Simulation summary

ZrHf3CN3 (space group Immm) | r2SCAN | DOS within ~0.2 eV of EF: 0.248 states/eV per atom
HfMoS4 (space group Pm) | r2SCAN+D3(BJ) | DOS within ~0.2 eV of EF: 0.529 states/eV per atom
AlW2V3 (space group P4/mmm) | LDA | DOS within ~0.2 eV of EF: 0.771 states/eV per atom
gallium antimonide (GaSb) (space group R-3m) | LDA | DOS within ~0.2 eV of EF: 0.045 states/eV per atom | relative energy vs. the sphalerite-type polymorph: 81.60 meV/atom
AgCuSc (space group I4mm) | PBEsol | DOS within ~0.2 eV of EF: 0.387 states/eV per atom | average Fermi velocity: 5.062 10⁵ m/s | Hill-averaged shear modulus GH: 44.75 GPa | modulus of elasticity (Hill average): 118.2 GPa | elastic stiffness coefficient c11: 134.4 GPa | elastic stiffness coefficient c12: 103.2 GPa
AlZr2C (space group R-3m) | vdW-DF3-opt1 | DOS within ~0.2 eV of EF: 0.358 states/eV per atom | average Fermi velocity: 4.617 10⁵ m/s
InTi2Hf3 (space group Cmmm), at 6 GPa | MS-PBEl | DOS within ~0.2 eV of EF: 1.215 states/eV per atom
Ru2Ti (space group Fd-3m) | r2SCAN | DOS within ~0.2 eV of EF: 1.181 states/eV per atom
manganese aluminum (MnAl) (space group Pm-3m), +1.6% biaxial strain in the (110) plane | PBEsol | DOS within ~0.2 eV of EF: 1.046 states/eV per atom | average Fermi velocity: 2.562 10⁵ m/s | spin polarization ratio near the Fermi energy: -81.95 % | maximum local spin moment: 1.848 Bohr magnetons | E_strained − E_unstrained: 5.218 meV/atom | average of the two in-plane principal stresses (tension taken as positive): 4.021 GPa [measured: unstrained MnAl (τ, P4/mmm): ordered moment = 1.94 μB (for Mn)]
IrTiGeSi (space group Cmmm), on the lattice of RuIrGeSi | LDA | DOS within ~0.2 eV of EF: 0.709 states/eV per atom
TaZr3C (space group Pm-3m), on the lattice of Ti3TaC | HISS | DOS within ~0.2 eV of EF: 0.531 states/eV per atom
Mn3HgSeTe3 (space group P3m1) | PBEsol (remark: not the ground state) | DOS within ~0.2 eV of EF: 0.363 states/eV per atom | spin polarization ratio near the Fermi energy: -56.21 % | maximum local spin moment: 4.434 Bohr magnetons
Al3CuCa3Si2 (space group P-62m) | HSEsol+SOC | DOS within ~0.2 eV of EF: 0.182 states/eV per atom
B5P3NSb (space group R3m) | r2SCAN | DOS within ~0.2 eV of EF: 0.050 states/eV per atom
Cu3Co4Ti (space group I4/mmm), on the lattice of TiCo4Al3 | r2SCAN (remark: doubtful) | DOS within ~0.2 eV of EF: 0.828 states/eV per atom | spin polarization ratio near the Fermi energy: -34.79 % | maximum local spin moment: 1.584 Bohr magnetons
Hf4C3N (space group P4/mmm) | HSE06 | DOS within ~0.2 eV of EF: 0.143 states/eV per atom